Crystal	Space group	Functional	Result
Ge₂SnSSe₅	Cm	r²SCAN+D3(BJ)	formation energy -0.27 eV per atom
Pb₄GaTaO₈	Cmmm	HSE06	calculated smallest direct gap 2.694 eV; hole mass (harmonic mean over directions) 0.506 m_e